Calculated properties

| compound | space group | case | method | remark | result |
|---|---|---|---|---|---|
| Co2Fe2Ni | I4mm | (1 0 0) face, 7.4 Å film | vdW-DF-cx | - | net magnetic moment μ 1.84 μ_B/atom |
| Al9FeMg3Si5 | P31m | Bi_Si center (site 2 of 2), 1 in 15 | r²SCAN+SOC | - | DOS within ~0.4 eV of EF 0.227 states/eV per atom |
| MoSe10Ta3V | R3m | - | HSEsol | - | largest single-site spin moment (m_max) 1.303 μB |
| NSnTi3 | Cmcm | neutral v_Sn center, 30-atom cell, from the pure elements | r²SCAN | - | formation enthalpy 2.80 eV |
| FePt4 | I4/m | (1 0 0) face, 6.1 Å film | r²SCAN | - | γ_surf 2.26 J m⁻² |
| AgAlSeS | I212121 | - | GAM | doubtful: the cell and its end members may not have kept one structure | excess enthalpy over a mechanical mixture of I-42d AgAlS2 and I-42d AgAlSe2 8.288 meV atom⁻¹ |
| Cd6S4SeTe | Cm | - | Stillinger-Weber (force field) | - | K0 56 GPa |
| Ga2InP3 | C2/m | - | r²SCAN | - | a 13.31 Å; b 3.930 Å; unit cell dimension c 11.26 Å; ρ 4.358 g/cm³; average distance from each atom to its closest neighbor 2.316 Å; β (conventional cell) 116.0 ° |